We ran rev-vdW-DF2 on Ti(N(CH3)2)2Cp adsorbed on Si-terminated C49-TiSi2(021) (axes a < c < b) (remark: some starts fell apart, so it may be short-lived) and found that its net QTAIM charge on the adsorbate is -0.49 e, its work function change upon adsorption at one adsorbate per 1.9 nm² is -0.99 eV and its top harmonic vibrational frequency of the adsorbed species is 3165 cm-1.